Calculated properties

third transition state in the aqueous cleavage of the Si-N bond of Si(NHSiH3)2F-NHSiH3 (a cluster model of silicon nitride) by F⁻, 3 further explicit waters, etchant at 1 mol/L, associative path; at this point: Si-F forms by ωB97M-V/SMD//B3LYP-D4 -> Wiberg index of the scissile Si–N bond to the leaving group 0.66, central Si atomic charge (IAO) 1.79 e, leaving-nitrogen IAO charge -1.20 e, Si-F Wiberg bond order (forming bond) 0.19
process 1/2 Mo2(O2CCF3)4 (solid) → MoC4F6O4 (gas), P-1 molecular crystal with 1 formula unit in the primitive unit cell by PBE0-D4//rev-vdW-DF2 (remark: the same calculation in rev-vdW-DF2 missed its lab check on differences between like compounds) -> electronic energy change on sublimation (no vibrational terms) 305.5 kJ/mol, heat of sublimation at 298 K 297.6 kJ/mol
bare Si(100) p(2×2) surface with tilted dimers, I atom (in I3Ti; bonded to Ti, and to Si of the surface; one of 2 alike) of reacted TiI4 (split into I3Ti (on Si) and I (on Si)), areal coverage of 0.85 per square nanometer by HSE06 ΔSCF on r2SCAN+rVV10 geometries (remark: its lab check passed, but had no case like this; other products may be lower) -> I 3d5/2 core-level binding energy (CLBE, from the surface's pre-adsorption vacuum level, aligned to one measured peak) 625.05 eV
α-quartz SiO2 (space group P3221), Sn on Si's site next to a vacancy of O, net spin 0 μB at charge +2 and 1 μB at charge +1 by HISS (remark: it has rearranged away from the named sites; one charge is never the lowest (negative U); an unsure charge correction; one vibration describes it poorly; such values missed their lab check) -> Huang–Rhys S of the final charge state +2 after a vertical transition at the geometry of charge state +1 92, energy of the effective phonon mode at charge +2, 1D configuration coordinate for the +2/+1 transition 21 meV, Huang–Rhys S of the final charge state +1 after a vertical transition at the geometry of charge state +2 130, energy of the effective phonon mode at charge +1, 1D configuration coordinate for the +2/+1 transition 23 meV
aqueous etch step in which HF cleaves the Si-O bond of SiF2-O in the ring cluster SiF2O(SiH2O)2 used to model strained SiO2, associative pathway, 3 additional explicit waters, etchant concentration 1 mol/L by LC-ωPBE-D3(BJ)/SMD//B3LYP-D4 (remark: this method missed its lab check) -> maximum Gibbs energy rise from the reactants or any minimum to a later transition state at 25 °C 42.8 kJ/mol, log10 of the per-bond transition state theory rate in s⁻¹ at 25 °C in 1 M etchant 5.3
one Bi atom on free-standing monolayer 1H-MoS2 with Nb in place of one Mo by RPBE on r2SCAN+rVV10 geometries (remark: the same calculation in r2SCAN+rVV10 missed its lab check) -> adsorption energy at the most stable site, relative to the isolated atom (positive = bound) 0.87 eV, energy of the transition state for crossing the sheet, with the free atom as zero 6.43 eV, most favorable site energy, adatom on the perfect sheet as reference -0.93 eV, energy change from an adatom on the pristine sheet to the transition state for crossing the sheet 6.38 eV
amorphous InGaZnO4, O atom (bonded to 2 In, 1 Ga and 1 Zn; 3.27 Å from the defect) at an O vacancy holding one H (charge +1; as H on metal; the missing O was bonded to 1 Ga and 3 Zn; nearest metals Zn at 1.8 Å, Zn at 1.9 Å, Zn at 2.6 Å, Ga at 3.0 Å and In at 3.4 Å) by r²SCAN (remark: not checked against measurements; a learned potential made the glass; without the cell's charged background, about 0.2 eV higher per unit of positive charge; with the core hole its sign may differ) -> initial-state O 1s binding energy relative to the average for oxygen in the defect-free film 0.08 eV, initial-state chemical shift of the O 1s XPS binding energy from the same atom's defect-free value -0.04 eV
gas-phase dissociative ionization e⁻ + FeCpCl(CO) → FeCl(CO)⁺ + Cp + 2 e⁻ by B2GP-PLYP-D3(BJ)//ωB97X-D3(BJ) (remark: not checked against measurements; a ground state's spin is unsure) -> 0 K thermochemical threshold energy 10.63 eV
Cu adatom on Al-terminated D513 Cu2Al3(0001), ideal, unreconstructed surface by RPBE + transition-state theory with an assumed prefactor (remark: the same calculation in r2SCAN missed its lab check on pure metals' adatoms; no saddle was resolved above the path's highest minimum; the saddle point is unconfirmed; another, rearranged cut of this plane is lower; this ideal face wouldn't be stable in equilibrium) -> log10[D_defect (cm²/s)] at T = 300 °C -10.5
one Rh atom on free-standing monolayer InSe with one Se vacancy in the upper face by HSE06+rVV10 on r2SCAN+rVV10 geometries (remark: not checked against measurements) -> ΔE‡ for passage through the sheet from the most stable site 3.23 eV
HexSH adsorbed on bare α-MoO3(010), undissociated, 0.77 molecules/nm² by HSE06-D3//r2SCAN+rVV10 (remark: not checked against measurements; the gap nearly closes, so it's sensitive to the cell and method) -> E_slab+ads − E_slab − E_ads,free -0.57 eV
amorphous In-Ga-Zn oxide (In:Ga:Zn = 2:2:1), O atom (bonded to 3 In and 1 Zn at 2.02 to 2.35 Å), defect-free, quenched sample 6 by r2SCAN with semicore states (remark: such values missed their lab check; a learned potential made the glass) -> oxygen-17 quadrupolar coupling C_Q -1.89 MHz